Computed values

Task: estimate the r2SCAN result for CsPaH2F8 (P-3).
Answer: enthalpy of formation -3.10 eV atom⁻¹

Task: estimate the r²SCAN+U result for NiCoFeO4 (nickel cobalt iron oxide) (Imma).
Answer: nearest-neighbour Fe–O distance 1.86 Å, nearest-neighbour Co–O distance 1.92 Å and nearest-neighbour Ni–O distance 2.01 Å